Calculated properties

[WC] LuNi₂Si₂ (space group I4/mmm, #139): density of states within about 0.2 eV of the Fermi energy = 0.612 states/eV per atom
[rSCAN] SiPb (space group P63mc), at 2 GPa: density of states within about 0.2 eV of the Fermi energy = 0.032 states/eV per atom
[GGA-PBE] InAl₂ (space group P3̄m1, #164): density of states within about 0.2 eV of the Fermi energy = 0.426 states/eV per atom, average electron speed at the Fermi level = 12.93 10⁵ m/s
[GGA-PBEsol] Sr₂ZrRuO₆ (space group I4/m, #87), at p = 4.5 GPa: density of states within about 0.2 eV of the Fermi energy = 0.256 states/eV per atom, spin polarisation near the Fermi level = -90.51 %, maximum atom-resolved spin moment = 1.382 μB
[rev-vdW-DF2] TaGe (space group F4̄3m, #216): density of states within about 0.2 eV of the Fermi energy = 0.806 states/eV per atom, average electron speed at the Fermi level = 3.891 10⁵ m/s
[PBE+D4] In₂NSb (space group R3m, #160): density of states within about 0.2 eV of the Fermi energy = 0.419 states/eV per atom
[GGA-PBE] In₂GaAlSe₆ (space group R3, #146), uniaxial strain ∥ [112̄0]: -1.5% (remark: doubtful: the k-mesh, or the interpolation on it, may be too coarse): density of states within about 0.2 eV of the Fermi energy = 0.017 states/eV per atom
[GGA-PBE] Cs₂Zn₃GeAs₄ (space group C222, #21), in the unit cell of Rb₂Zn₃GeAs₄: density of states within about 0.2 eV of the Fermi energy = 0.120 states/eV per atom
[WC] IrSi₂ (space group Fm3̄m, #225): density of states within about 0.2 eV of the Fermi energy = 0.346 states/eV per atom, average electron speed at the Fermi level = 8.128 10⁵ m/s
[WC] ordered NiGe₀.₅Si₀.₅ (space group Pmm2, #25), ε_biax = -1% in the (001) plane: density of states within about 0.2 eV of the Fermi energy = 0.305 states/eV per atom, average electron speed at the Fermi level = 5.963 10⁵ m/s
[LDA+SOC] GaSb, sheet: density of states within about 0.2 eV of the Fermi energy = 0.427 states/eV per atom
[RPBE] ordered Hf₀.₂₅Zr₀.₇₅C (space group C2/m, #12), ε_biax = +3% in the (010) plane, all other strains zero: density of states within about 0.2 eV of the Fermi energy = 0.152 states/eV per atom, total energy per atom referenced to zero strain = 37.41 meV per atom, direction-averaged in-plane stress σip (positive for tension) = 14.20 GPa
[GFN1-xTB (tight binding)] SiC (space group P6̄m2, #187): density of states within about 0.2 eV of the Fermi energy = 0.405 states/eV per atom, average electron speed at the Fermi level = 5.678 10⁵ m/s, ΔE relative to Cm = 1143 meV per atom
[rev-vdW-DF2] CrVTe₄ (space group P2/m, #10), +1.8% shear deformation between [010] and [001]: density of states within about 0.2 eV of the Fermi energy = 0.739 states/eV per atom, spin polarisation near the Fermi level = 67.80 %, maximum atom-resolved spin moment = 2.682 μB, total energy per atom referenced to zero strain = 0.657 meV per atom, shear stress σs = 0.447 GPa
[r²SCAN+D3(BJ)] distorted 1T-NbTe₂, ε_biax = +1.6% in the (001) plane: density of states within about 0.2 eV of the Fermi energy = 0.402 states/eV per atom, total energy per atom referenced to zero strain = 3.545 meV per atom, direction-averaged in-plane stress σip (positive for tension) = 1.389 GPa
[r²SCAN] RuMoN2 (space group R-3m): density of states within about 0.2 eV of the Fermi energy = 0.733 states/eV per atom, average electron speed at the Fermi level = 4.440 10⁵ m/s
[GGA-PBE] β-Sn (space group I4₁/amd, #141), ε_biax = -1% in the (001) plane: density of states within about 0.2 eV of the Fermi energy = 0.489 states/eV per atom, average electron speed at the Fermi level = 12.45 10⁵ m/s, direction-averaged in-plane stress σip (positive for tension) = -1.149 GPa
[revPBE] Cd₂C (space group Fm3̄m, #225): density of states within about 0.2 eV of the Fermi energy = 0.117 states/eV per atom
[WC] Ti₄VN₅ (space group R3̄m, #166): density of states within about 0.2 eV of the Fermi energy = 0.449 states/eV per atom
[GGA-PBE] WCo₂ (space group P3̄m1, #164): density of states within about 0.2 eV of the Fermi energy = 1.346 states/eV per atom, average electron speed at the Fermi level = 2.315 10⁵ m/s, spin polarisation near the Fermi level = -44.30 %, maximum atom-resolved spin moment = 0.610 μB
[GGA-PBEsol] Fe2CTe (space group Pmc21): density of states within about 0.2 eV of the Fermi energy = 0.798 states/eV per atom, spin polarisation near the Fermi level = -44.48 %, maximum atom-resolved spin moment = 0.613 μB
[GGA-PBE] PrVO₂S (space group P4/mmm, #123) (remark: doubtful): density of states within about 0.2 eV of the Fermi energy = 1.886 states/eV per atom
[r²SCAN] Ga4As3Bi (space group Pmm2) (remark: doubtful): density of states within about 0.2 eV of the Fermi energy = 0.007 states/eV per atom
[GGA-PBEsol] HfTa (space group P3̄m1, #164): density of states within about 0.2 eV of the Fermi energy = 1.495 states/eV per atom, average electron speed at the Fermi level = 3.071 10⁵ m/s
[GGA-PBE] AgCuHg (space group Imma, #74): density of states within about 0.2 eV of the Fermi energy = 0.303 states/eV per atom
[r²SCAN+rVV10] WPCl (space group P6̄m2, #187): density of states within about 0.2 eV of the Fermi energy = 0.621 states/eV per atom
[GGA-PBE] LiGaSTe (space group P3m1, #156): density of states within about 0.2 eV of the Fermi energy = 0.243 states/eV per atom, average electron speed at the Fermi level = 4.775 10⁵ m/s
[AM05] Hf4C3N (space group R-3m), +1% biaxial strain in the (0001) plane: density of states within about 0.2 eV of the Fermi energy = 0.146 states/eV per atom
[r²SCAN] ordered Hf₀.₅Ti₀.₅Cl₃ (space group P312, #149), at p = 3 GPa: density of states within about 0.2 eV of the Fermi energy = 0.691 states/eV per atom, spin polarisation near the Fermi level = 100 %, maximum atom-resolved spin moment = 1.382 μB
[GGA-PBEsol] Pb₃GeSn₂ (space group Imm2, #44): density of states within about 0.2 eV of the Fermi energy = 0.234 states/eV per atom
[GGA-PBE] HfWN (space group P31m), +2.4% biaxial strain in the (11-20) plane: density of states within about 0.2 eV of the Fermi energy = 0.293 states/eV per atom
[LAK] W₂IrAg (space group Pmm2, #25): density of states within about 0.2 eV of the Fermi energy = 0.612 states/eV per atom, average electron speed at the Fermi level = 4.101 10⁵ m/s